Calculated properties

1. B1 InP: DFT-HSE06 electronic DOS in a window of about ±0.2 eV centered on the Fermi energy 0.444 states/eV per atom, average Fermi velocity 7.714 10⁵ m/s
2. Lu2Mn3NiGe4 (space group C222, No. 21): DFT-HSE06 net magnetic moment μ 1.26 μB/atom
3. Cs2La2ZnCdTe6 (space group Amm2, No. 38): r2SCAN+SOC mean atomic volume 40.4 Å3/atom
4. Bi2O2Te (space group I4/mmm, No. 139), +1.6% equibiaxial strain in (001): DFT-PBEsol theoretical bandgap 0.00 eV
5. Si2Sb2TeSe5 (space group P1, No. 1): r2SCAN+D3(BJ) frequency of the highest optical mode at Γ in the computed cell 536.5 1/cm, mixing energy relative to SiSbTe3 and SiSbSe3 in the R-3 structure 3.683 meV per atom
6. Ta6NiPt3 (space group Amm2, No. 38), +0.75% equibiaxial strain in (100): DFT-r2SCAN mean atomic volume 16.7 Å3/atom
7. inverse Heusler Fe2CoGe: DFT-PBEsol ΘD (elastic) 462.4 K
8. Zn2GeSiSb4 (space group I-42m, No. 121): PET-OMat-S (machine-learned potential) G_Hill 22.53 GPa, E_Hill 58.28 GPa, single-crystal elastic constant C11 68.76 GPa, single-crystal elastic constant C12 36.68 GPa, single-crystal elastic constant C13 37.95 GPa, single-crystal elastic constant C33 60.68 GPa
9. Be2SnGeP4 (space group I-4, No. 82): DFT-PBEsol (remark: doubtful) total (electronic + ionic) dielectric constant 12.7
10. InGa2 (space group R-3m, No. 166): LDA+SOC electronic DOS in a window of about ±0.2 eV centered on the Fermi energy 0.375 states/eV per atom, average Fermi velocity 10.75 10⁵ m/s
11. CdHgSeTe (space group Pm), +1.6% uniaxial strain along [001], other dimensions held: MACE-MPA-0 (machine-learned potential) (remark: without LO-TO splitting) maximum zone-center phonon frequency (no LO-TO splitting) 156 1/cm
12. Sc3SbGa4O12 (space group P2, No. 3): MACE-MPA-0+D3(BJ) (machine-learned potential) incompressibility 107 GPa
13. CsRb2AuF4 (space group Imm2, No. 44): PET-MAD-S 1.6 (machine-learned potential) (remark: without LO-TO splitting) maximum zone-center phonon frequency (no LO-TO splitting) 341 1/cm
14. ScAu4 (space group I4/m, No. 87), uniaxial strain ε = +0.8% along [110]: DFT-r2SCAN electronic DOS in a window of about ±0.2 eV centered on the Fermi energy 0.276 states/eV per atom, strain energy 0.318 meV per atom, tension-positive uniaxial stress 0.795 GPa
15. SiC (space group Imm2, No. 44), +1.6% equibiaxial strain in (100): LC-ωPBE theoretical Eg (direct) 7.748 eV [observed: unstrained SiC (3C, F-43m): smallest direct gap 6.0 eV (298 K)]
16. TaO2 (space group P-3m1, No. 164): HSE06+D3(BJ) (remark: without LO-TO splitting) maximum zone-center phonon frequency (no LO-TO splitting) 636 1/cm